Computed values

Pb2ZrTiO6 in P4/mmm / GGA-PBE (remark: doubtful) / electron band mass 0.80 m₀
MgZn3O4 in I-42m / TPSS / cell volume per atom 12.1 Å³ per atom
body-centered cubic Li / r²SCAN / bulk modulus 13 GPa; vs expt.: bulk modulus 11.6 GPa (300 K)
ZnHg2STe2 in P3m1, on the lattice of CdHg2STe2 / MACE-MPA-0 (machine-learned potential) / bulk modulus 29 GPa
TaNb5As3P3 in Cm / GGA-PBE / density of states within about 0.4 eV of the Fermi energy 0.282 states/eV per atom
Sb2Se2Te in R3m, +3% biaxial (0001) strain at constant perpendicular cell length / PBE+D3(BJ) / avg. NN distance r_NN 2.946 Å / d_min(Sb–first shell) 2.858 Å / longest Sb bond length in the first coordination shell 3.044 Å
BaSrSb4O12 in P2/m, biaxially strained by -2.25% in the (001) plane / GGA-PBE / longest Ba bond length in the first coordination shell 2.674 Å / out-of-plane strain normal to (001) 2.107 %
PbCl2-type BaBr2 / GGA-PBE / calculated energy band gap 4.23 eV